DFT results

Within PBEsol at r2SCAN's lattice, B on Si's site next to interstitial Cu in alpha-quartz SiO2 in P3221 (charge +1, C1 symmetry, local vibrational mode: the 2nd highest of 3, mostly of atoms other than the defect's B, in a phonon gap) (remark: its lab check passed, but had no case like this) is found to have a ν$_{harm}$ of 931 cm^-1.
A Ga atom (bonded to 4 O at 1.83 to 1.89 Å) (the highest in coupling of 3 such) in amorphous In-Ga-Zn oxide (In:Ga:Zn = 2:1:1) (defect-free, quenched sample 6) was studied in DFT (r2SCAN) (remark: such values missed their lab check; a learned potential made the glass), where its C_Q(⁷¹Ga) equals 19.0 MHz and its quadrupole asymmetry parameter η equals 0.10.
Hf(NMe2)4 adsorbed on bare rutile SnO2(110) (not dissociated, surface concentration 0.78E14 cm-2) was studied in r2SCAN+rVV10 (remark: not checked against measurements; the gap nearly closes, so it's sensitive to the cell and method; depends on the slab's thickness), where its adsorbate binding energy E$_b$ (more negative = stronger binding) equals -4.32 eV.
Within transition-state theory on HSE06-D3(BJ)//r2SCAN+rVV10, the reaction HfCl4 → HfCl4* (between the inhibitors) at a full inhibitor layer of (dimethylamino)trimethylsilane (bound by SiMe3(NMe2) + H* → SiC3H9* + C2H7N; 3.4 per nm²), less one molecule per cell, on amorphous InGaZnO4 with 6.9 OH per nm² (1.16 nm² cell, gas at 10 Pa) (remark: not checked against measurements; from a constrained structure, not a true saddle; one patch of a glass that a learned potential made; the slab has a lower form; the top may be a constrained point on the way into the layer; with estimated vibrations) is found to have a decadic logarithm of the rate coefficient in s⁻¹ for reaction out of the adsorbed state at 250 °C of 9.4.